## the gas-phase reaction SiCl3(CH2CH2CH3) + Si(OH)(NH2)3 → Si(NH2)3(OSiCl2(CH2CH2CH3)) + HCl, second reactant: a molecular model of a silanol on nitride; surface modeled: silicon nitride
r2SCAN-D4//ωB97X-D3(BJ) results
remark: not checked against measurements; part of the path wasn't followed, so the barrier may be higher
activation enthalpy at 298 K (from separated reactants, singlet path): 34.1 kJ/mol

## gas-phase reaction Ta(OEt)5 + H2 → TaH(OEt)4 + EtOH
ωB97M-V//PBE0-D3(BJ) results
remark: not checked against measurements; the saddle lies below the separated products
activation enthalpy at 298 K (one step, from separated reactants): 113.5 kJ/mol
Gibbs energy of activation at 298 K and 1 bar (one step, from separated reactants): 151 kJ/mol
Gibbs energy of activation at 500 K and 1 bar (one step, from separated reactants): 177 kJ/mol
Gibbs energy of activation at 700 K and 1 bar (one step, from separated reactants): 204 kJ/mol

## the gas-phase reaction SiMe(NMe2)3 + H2O → Si(NMe2)3(OH) + CH4
PBE0-D3(BJ) results
remark: not checked against measurements; the barrier from the reactants' complex may be much higher
activation enthalpy at 298 K (one step, from separated reactants): 189.7 kJ/mol
activation entropy at 298 K and 1 bar (one step, from separated reactants): -178 J/(mol K)

## gas-phase reaction HfCl3(NMe2) → HfHCl3 + MeN=CH2
CCSD(T)//PBE0-D3(BJ) results
remark: not checked against measurements; the saddle lies below the separated products
activation enthalpy at 298 K (one step): 189.7 kJ/mol